crystal	space group	case	method	result	expt.
SmFe4Al8	I4/mmm	-	r2SCAN	ρ_calc 5.09 g/cc; energy above the convex hull of competing phases -26 meV per atom; N(E_F) 0.51 per eV per atom	-
cubic NaBa2RhO6	Fm-3m, #225	-	PBEsol	ρ_calc 6.01 g/cc; N(E_F) 0.61 per eV per atom	-
orthorhombic Th3O4S2	Pnma, #62	-	r2SCAN+rVV10	ρ_calc 9.08 g/cc; energy above the convex hull of competing phases 137 meV per atom; E_coh 7.62 eV/atom	-
tetragonal VCr4	I4/mmm, #139	-	PBE	ρ_calc 7.25 g/cc; energy above the convex hull of competing phases -1 meV per atom; E_coh 4.42 eV/atom; N(E_F) 0.42 per eV per atom	-
triclinic CuFe2O4	P1, #1	-	r2SCAN	ρ_calc 5.42 g/cc; energy above the convex hull of competing phases 77 meV per atom; E_coh 4.86 eV/atom; N(E_F) 0.09 per eV per atom	CuFe2O4 (spinel): density 5.42 g/cm³ (293 K)
triclinic Li2Ni4TiO8	P-1, #2	-	r2SCAN	ρ_calc 5.07 g/cc; energy above the convex hull of competing phases 35 meV per atom; E_coh 5.08 eV/atom	-
tetragonal K2CoI3Br2	P-4, #81	-	r2SCAN+U	ρ_calc 3.21 g/cc; energy above the convex hull of competing phases 55 meV per atom	-
AgCo2Cl6	C2/m	-	r2SCAN+U	ρ_calc 3.47 g/cc; energy above the convex hull of competing phases 23 meV per atom	-
cubic Sc4Pt7Ga6	Im-3m, #229	-	PBE	ρ_calc 11.42 g/cc; energy above the convex hull of competing phases -62 meV per atom; E_coh 5.18 eV/atom; N(E_F) 0.31 per eV per atom	-
K5AuAs2	P63/mmc	-	r2SCAN+rVV10	ρ_calc 3.36 g/cc; energy above the convex hull of competing phases -15 meV per atom; E_coh 2.37 eV/atom	-
rhombohedral FeVWO7	R3, #146	-	r2SCAN+U	ρ_calc 3.80 g/cc; energy above the convex hull of competing phases 40 meV per atom	-
monoclinic Sn2P2S6	Pc, #7	-	LDA	ρ_calc 3.53 g/cc	density 3.54 g/cm³ (298 K)
Sr13Cu2S5	P3m1	-	r2SCAN	ρ_calc 3.22 g/cc; energy above the convex hull of competing phases 25 meV per atom; E_coh 3.52 eV/atom; N(E_F) 0.53 per eV per atom	-
hexagonal LuAcCl6	P-6, #174	-	r2SCAN+rVV10	ρ_calc 5.00 g/cc; energy above the convex hull of competing phases 70 meV per atom; E_coh 4.76 eV/atom	-
monoclinic Tl2SnTe2	Cm, #8	-	r2SCAN+rVV10	ρ_calc 7.86 g/cc; energy above the convex hull of competing phases 27 meV per atom; E_coh 2.93 eV/atom	-
RbAgBr2	R-3m	no spin	r2SCAN+rVV10	ρ_calc 3.15 g/cc; E_coh 2.78 eV/atom	-
RbAlF4	Pmmn	-	r2SCAN	ρ_calc 3.83 g/cc; energy above the convex hull of competing phases -20 meV per atom; E_coh 4.96 eV/atom	-
tetragonal TaN	I4/mcm, #140	-	r2SCAN	ρ_calc 11.68 g/cc; E_coh 7.23 eV/atom; N(E_F) 0.352 per eV per atom	TaN (hexagonal, P-62m): cohesive energy 7.8 eV per atom (atomization enthalpy at 298 K, thermochemical cycle); TaN (phase not stated): density 13800 kg/m³, or 13.8 g/cm³
double perovskite Ca2MnReO6	-	-	r2SCAN	ρ_calc 5.93 g/cc; energy above the convex hull of competing phases 0 meV per atom; E_coh 5.71 eV/atom	-
tetragonal Cs4BS2I3	P4/mmm, #123	NSP calculation	r2SCAN	ρ_calc 3.73 g/cc; E_coh 3.31 eV/atom	-
orthorhombic NaCu2TaS4	Ama2, #40	-	PBE	ρ_calc 3.66 g/cc; E_coh 4.35 eV/atom	-
Mn2O3	Pbcn	-	r2SCAN+rVV10	ρ_calc 5.22 g/cc; energy above the convex hull of competing phases 74 meV per atom; E_coh 5.14 eV/atom	Mn2O3 (phase not stated): density 4810 kg/m³, or 4.81 g/cm³, cohesive energy 2267.9 kJ/mol (298 K)
monoclinic Ga3Al2As5	C2, #5	-	r2SCAN	ρ_calc 4.64 g/cc; energy above the convex hull of competing phases 3 meV per atom; E_coh 3.52 eV/atom	-
tetragonal HfNb4GeB2	I4/mcm, #140	-	r2SCAN	ρ_calc 9.08 g/cc; E_coh 6.62 eV/atom; N(E_F) 0.59 per eV per atom	-
tetragonal VO(PO4)	P4/nmm, #129	-	r2SCAN+U	ρ_calc 3.26 g/cc; energy above the convex hull of competing phases 18 meV per atom	-
trigonal MgAs2O6	P-31m, #162	-	r2SCAN	ρ_calc 5.00 g/cc; energy above the convex hull of competing phases -49 meV per atom; E_coh 4.49 eV/atom	-
Mo2BrF5	Cm	-	r2SCAN+rVV10	ρ_calc 4.50 g/cc; energy above the convex hull of competing phases 42 meV per atom; E_coh 4.50 eV/atom	-
TaAu	P4/nmm	-	PBE	ρ_calc 17.55 g/cc; E_coh 5.66 eV/atom; N(E_F) 1.22 per eV per atom	-
hexagonal Mg3W2B10	P6/mmm, #191	-	PBE	ρ_calc 6.58 g/cc; energy above the convex hull of competing phases -1 meV per atom; E_coh 5.80 eV/atom; N(E_F) 0.23 per eV per atom	-
monoclinic Ba2SbTe	P2_1/c, #14	-	r2SCAN	ρ_calc 4.83 g/cc; energy above the convex hull of competing phases 63 meV per atom; E_coh 3.83 eV/atom	-
rhombohedral La2Fe3Co2Ni12	R-3m, #166	-	r2SCAN	ρ_calc 8.43 g/cc; energy above the convex hull of competing phases 74 meV per atom; N(E_F) 0.67 per eV per atom	-
KCuSe	P63/mmc	-	optB86b-vdW	ρ_calc 4.19 g/cc	-